| Formula | Space group | Functional | Density of states within about 0.2 eV of the Fermi energy [states/eV per atom] |
|---|---|---|---|
| Ag$_4$Cu$_2$Ga | I4/mmm | HSE06 hybrid DFT | 0.222 |